Simulation summary

A Zn atom (bonded to 4 O at 1.89 to 2.27 Å) in low-density amorphous InGaZnO4 (5.53 g/cm³) (undefected host, quenched structure no. 6) was studied in HSE06 on r2SCAN geometries (remark: such values missed their lab check; a learned potential made the glass), where its ⁶⁷Zn NQCC (C_Q) equals 46.3 MHz.